Simulation summary

At the HISS level, monoclinic Sc4Te4Se (110) [C2/m] (15.1 Å thick) (remark: doubtful: it includes the strain energy of another functional's geometry) shows a surface formation energy of 0.96 J m⁻².

According to LDA (VWN), tetragonal Mg3AuAg2 (101) [P4/mmm] (9.3 Å thick) (remark: doubtful: it includes the strain energy of another functional's geometry) has a surface formation energy of 1.27 J m⁻².

According to DFT (PBEsol), the (110) surface of MgZrPdAg [F-43m] (18.6 Å film) has a surface formation energy of 1.40 J m⁻².

At the DFT (PBEsol) level, half-Heusler NaCdAs (110) (18.4 Å thick) shows a surface formation energy of 0.39 J m⁻².

At the DFT (PBEsol) level, the (110) surface of Sr2AuN [P21/m] (8.9 Å film) shows a surface formation energy of 0.83 J m⁻².

According to DFT-LDA, tetragonal copper germanide (100) [I4/mmm] (14.7 Å thick) (remark: doubtful: it includes the strain energy of another functional's geometry) has a surface formation energy of 1.55 J m⁻².

At the r2SCAN meta-GGA level, rhombohedral MgAgCl3 (11-20) [R-3] (13.0 Å thick) shows a surface formation energy of 0.27 J m⁻².

According to AM05, orthorhombic Ag2Cu3Al8 (110) [Cmmm] (20.5 Å thick) (remark: doubtful: it includes the strain energy of another functional's geometry) has a surface formation energy of 1.18 J m⁻².